Simulation summary

SnPd (Pnma) | BEEF-vdW | formation energy -0.48 eV/atom
SrHg2P2 (P-3m1) | r2SCAN | formation energy -0.45 eV/atom
Ba6Bi3N2 (I4/mmm), uniaxial strain ε = -1% along [110] | r2SCAN | average volume per atom 37.6 A^3/atom
Ta2B (I4/mcm), +4.5% isotropic strain within the (001) plane | HSE06 | electronic DOS in a window of about ±0.2 eV centered on the Fermi energy 0.374 states/eV per atom